{"formula": "Gd3NiAlS7", "sg": "P63", "xc": "r²SCAN and HSE06", "maximum TSM electromechanical coupling k² [%]": 3.5, "thin-film piezo coefficient e31f (max.) [C/m2]": 0.44, "(e_31,f²/ε)_max [GPa]": 1.5}
{"formula": "CdAlAsSe", "sg": "R3m, rhombohedral", "xc": "r²SCAN+rVV10 and r²SCAN", "maximum TSM electromechanical coupling k² [%]": 0.5, "thin-film piezo coefficient e31f (max.) [C/m2]": 0.12, "(e_31,f²/ε)_max [GPa]": 0.2}
{"formula": "Ag2GaBO4", "sg": "I-4, tetragonal", "xc": "DFT-r2SCAN", "maximum TSM electromechanical coupling k² [%]": 3.8, "thin-film piezo coefficient e31f (max.) [C/m2]": 0.61, "(e_31,f²/ε)_max [GPa]": 3.7}
{"formula": "BiTeO4", "sg": "C2, monoclinic", "xc": "DFT-r2SCAN", "maximum TSM electromechanical coupling k² [%]": 36.5, "thin-film piezo coefficient e31f (max.) [C/m2]": 3.73, "(e_31,f²/ε)_max [GPa]": 22.5}
{"formula": "ordered Cd0.5Zn0.5S", "sg": "Pmn2_1, orthorhombic", "xc": "DFT-r2SCAN", "maximum TSM electromechanical coupling k² [%]": 3.0, "thin-film piezo coefficient e31f (max.) [C/m2]": 0.39, "(e_31,f²/ε)_max [GPa]": 1.8}
{"formula": "Sr4Al6O12S", "sg": "I-43m, cubic", "xc": "DFT-r2SCAN", "maximum TSM electromechanical coupling k² [%]": 11.8, "thin-film piezo coefficient e31f (max.) [C/m2]": 0.73, "(e_31,f²/ε)_max [GPa]": 6.2}
{"formula": "MgGa2Te2Se2", "sg": "P1", "xc": "r²SCAN+rVV10 and r²SCAN", "maximum TSM electromechanical coupling k² [%]": 0.9, "thin-film piezo coefficient e31f (max.) [C/m2]": 0.14, "(e_31,f²/ε)_max [GPa]": 0.22}
{"formula": "Al2TiO5", "sg": "Cmc2_1, orthorhombic", "xc": "DFT-r2SCAN", "maximum TSM electromechanical coupling k² [%]": 0.7, "thin-film piezo coefficient e31f (max.) [C/m2]": 0.80, "(e_31,f²/ε)_max [GPa]": 4.0}